First-principles data

clean (111) surface of platinum, surface Pt atom (bonded to H and 9 Pt, and to Si of the adsorbate; 0.1 Å above the adsorbate-free surface's top heavy atom) beside reacted SiH3(NiPr2) (split into C6H14NSi (on Pt) and 3 × H (on Pt)), θ = 0.94 nm⁻² by r2SCAN ΔSCF on r2SCAN+rVV10 geometries (remark: its lab check passed, but had no case like this; other products may be lower) → core-level Pt 4f7/2 binding energy (from the Fermi level, calibrated to one measured line) 71.47 eV, core-level Pt 4f7/2 binding-energy shift (relative to the substrate's own line) 0.41 eV, initial-state part of the Pt 4f7/2 shift (relative to the substrate's own line) -0.06 eV, final-state (screening) part of the Pt 4f7/2 shift (relative to the substrate's own line) 0.47 eV